At the hybrid DFT (HSE06) level, cubic Li$_2$PdGa [F$\bar{4}$3m] (r2SCAN-relaxed structure) shows a ballistic conductance per unit area across the (001) plane of 0.942 ×10¹⁵ S/m², a ballistic conductance per unit area across the (110) plane of 0.895 ×10¹⁵ S/m² and a ballistic conductance per unit area across the (111) plane of 0.916 ×10¹⁵ S/m².